Within r2SCAN, AlMoPt6 [P4/mmm] is found to have a ΔHf of -0.5 eV/atom.